Simulation summary

RPBE//r2SCAN+rVV10 gives the removal of one surface atom as TiBr4(g) on initially bare anatase TiO2(001) surface at an adsorbed HBr coverage of 10.9 nm⁻² (1.28 nm² cell) (remark: not checked against measurements; a lower structure may exist; a rebuilt layer, which a real surface needn't reach; an upper bound; the starting surface has a lower form) an energy of removal at the most favourable site found, using surface ligands where any are needed of -1.12 eV.
r2SCAN+rVV10 gives the removal of one surface atom as AlCl3(g) on AlN(0001), with NH2 on three in four of the top Al atoms and NH3 on the rest, after adsorbing 8.0 HCl per nm² (1.00 nm² cell) (remark: not checked against measurements; an upper bound; the polar slab has an unscreened field) an energy of removal at the most favourable site found, using surface ligands where any are needed of 6.73 eV.
RPBE//r2SCAN+rVV10 predicts that the removal of one surface atom as H2O(g) on TiO2-terminated tetragonal SrTiO3(001), initially clean, with 2.5 HBr nm⁻² adsorbed (1.21 nm² cell) (remark: not checked against measurements; a rebuilt layer, which a real surface needn't reach; an upper bound) has an energy of removal at the most favourable site found, using surface ligands where any are needed of 0.97 eV.
r2SCAN+rVV10 gives the removal of one surface atom as SiBr3(g) on Br/Si0.5Ge0.5(100)-p(2×2) (buckled dimers) at 9.8 Br nm⁻², from the clean surface (1.23 nm² cell) (remark: not checked against measurements; a rebuilt layer, which a real surface needn't reach; an upper bound; one random arrangement of the alloy) an energy of removal at the most favourable site found, using surface ligands where any are needed of 2.58 eV.
r2SCAN+rVV10 predicts that the removal of one surface atom as NH3(g) on initially clean β-Si3N4(10-10) with 6.0 H/nm² adsorbed (1.32 nm² cell) (remark: not checked against measurements; a rebuilt layer, which a real surface needn't reach; an upper bound) has an energy of removal at the most favourable site found, using surface ligands where any are needed of 5.16 eV.
r2SCAN+rVV10 predicts that the removal of one surface atom as NF3(g) on initially bare cubic TaN(100), after adsorbing 7.8 F per nm² (0.77 nm² cell) (remark: not checked against measurements; an upper bound; r2SCAN+rVV10's magnetism here may be an artefact; the starting surface has a lower form) has an energy of removal at the most favourable site found, using surface ligands where any are needed of 14.62 eV.
rev-vdW-DF2//r2SCAN+rVV10 predicts that the removal of one surface atom as TiI(g) on rearranged bare-surface C54-TiSi2(001) with 11.5 I atoms per nm² adsorbed (1.57 nm² cell) (remark: not checked against measurements; a rebuilt layer, which a real surface needn't reach; an upper bound) has an energy of removal at the most favourable site found, using surface ligands where any are needed of 6.09 eV.
rev-vdW-DF2//r2SCAN+rVV10 gives the removal of one surface atom as SiBr2(g) on initially bare Si(111), with adatoms and rest atoms (2×2), after adsorbing 5.9 HBr per nm² (1.53 nm² cell) (remark: not checked against measurements; a rebuilt layer, which a real surface needn't reach; an upper bound) an energy of removal at the most favourable site found, using surface ligands where any are needed of 1.68 eV.
r2SCAN+rVV10 gives the removal of one surface atom as RhCl3(g) on Cl/Rh(100) with 10.5 Cl atoms nm⁻² adsorbed on the originally clean surface (1.15 nm² cell) (remark: not checked against measurements; an upper bound; its electronic state is in doubt; r2SCAN+rVV10's magnetism here may be an artefact) an energy of removal at the most favourable site found, using surface ligands where any are needed of 4.06 eV.
r2SCAN+rVV10 predicts that the removal of one surface atom as H2O(g) on 2.9 HF/nm² adsorbed on fluorinated α-Al2O3(0001) with an initial bridging-F coverage of 15.3 nm⁻² (1.37 nm² cell) (remark: not checked against measurements; a rebuilt layer, which a real surface needn't reach; an upper bound) has an energy of removal at the most favourable site found, using surface ligands where any are needed of 1.20 eV.
rev-vdW-DF2//r2SCAN+rVV10 gives the removal of one surface atom as GeH2(g) on germanium (111) surface, fully hydrogen-terminated with one H per top Ge atom, after adsorbing 1.6 H per nm² (1.25 nm² cell) (remark: not checked against measurements; a rebuilt layer, which a real surface needn't reach; an upper bound) an energy of removal at the most favourable site found, using surface ligands where any are needed of 2.93 eV.
RPBE//r2SCAN+rVV10 predicts that the removal of one surface atom as AuCl(g) on Cl/Au(111) with 3.4 Cl atoms nm⁻² adsorbed on the originally clean surface (0.87 nm² cell) (remark: not checked against measurements; an upper bound) has an energy of removal at the most favourable site found, using surface ligands where any are needed of 1.66 eV.